{"compound": "atomic N adlayer on Cu(111)", "system": "supercell area of 0.9 nm²", "method": "rev-vdW-DF2", "remark": "the surface itself rearranges; at best metastable in rev-vdW-DF2; may be far too high, as forms that rebuild the surface were set aside", "mean formation energy per adsorbate (8.9 per nm², against N2(g)) [eV]": 1.19, "mean formation energy per adsorbate (11.1 per nm², against N2(g)) [eV]": 1.47}
{"compound": "the gas-phase reaction SiF3(OiPr) → SiHF3 + Me2CO", "method": "transition-state theory on r2SCAN-D4//PBE0-D3(BJ)", "remark": "not checked against measurements", "log10 of the high-pressure rate constant in s⁻¹ (200 °C)": -17.1, "log10 of the high-pressure rate constant in s⁻¹ (300 °C)": -11.8, "log10 of the high-pressure rate constant in s⁻¹ (400 °C)": -8.1}